With r2SCAN+rVV10, we obtain for a surface Si atom (bonded to Si and 2 Ge, and to Ga of the adsorbate; level with the adsorbate-free surface's top heavy atom) beside the adsorbed product of the step Si-H* + GaMe3 → Si-GaMe2* + CH4 on H/Si₀.₅Ge₀.₅(100)-(2×1) with two H per dimer, one on each atom (coverage 0.82 per nm²) (remark: one random arrangement of the alloy; the product may have lower forms) a bond length Si-Si of 2.36 Å, a shortest bond length Si-Ge of 2.41 Å, a longest bond length Si-Ge of 2.46 Å and a bond length Si-Ga (to the adsorbate) of 2.40 Å.